Compound, System, Method, Remark, Overall energy change of reaction from isolated reactants to isolated products [eV]
amine-functionalized monoclinic HfO2(001) bearing 3.8 bridging NH2 and 3.8 bridging OH groups per square nanometer, "reaction O-H* + MoO2Cl2 → O-MoO2Cl* + HCl, slab cell with a surface area of 1.06 nm²", r2SCAN+rVV10, not checked against measurements; the slab has a lower form, -0.73